First-principles data

Calculations on HfNbSTe3 (space group P3m1) with HISS yield a DOS near EF (about ±0.2 eV) of 0.516 states/eV per atom.
Calculations on Mo2LaSi2C (space group P4/mmm) with r2SCAN yield a volume of 16 Å³ per atom.
With PET-MAD-S 1.6 (machine-learned potential), we obtain for TiMoCN (space group R3m) a lowest zone-center optical phonon frequency (negative if imaginary) of 155.1 cm^-1.
With PET-OMat-S (machine-learned potential), we obtain for Ag3Ti2 (space group I4/mmm) a formation energy of 0.1 eV atom⁻¹.
Calculations on CsICl6 (space group R-3) with MS1 (remark: doubtful) yield an electron band mass of 1.51 m0.
Calculations on ordered SnS0.6Se0.4 (space group Immm) with PBEsol yield a formation energy of -0.5 eV atom⁻¹.
Calculations on YCoGe (space group P63/mmc) with MACE-MPA-0 (machine-learned potential) yield a volume of 18 Å³ per atom.
Calculations on NiZr3Ge2Si2 (space group Pmm2) (20 GPa) with PBEsol+DMFT yield a computed band-gap energy of 0.0 eV.
Calculations on CrCoY2O6 (space group R-3) with vdW-DF-cx yield a largest local magnetic moment (spin contribution) of 2.542 μB.
Calculations on Bi2Cu4AgNi5 (space group Cm) with r2SCAN yield a formation energy of 0.2 eV atom⁻¹.
With HSE06, we obtain for hemusite (MoSnCu6S8) an electron band mass of 1.97 m0.
Calculations on Ta5ZrB6 (space group C2/m) (-1% (001) biaxial strain) with SG4 yield a volume of 12 Å³ per atom.